Computed values

Crystal  Space group  System  Functional  Result
ScI3  P-31m  -  GLLB-SC  computed smallest direct gap 3.555 eV
La2SbO2  I4/mmm  lattice parameters set to La2BiO2 values  PBEsol  mean distance to the nearest neighbour 2.617 Å; mean distance from the Sb site to its 20 nearest neighbours 3.890 Å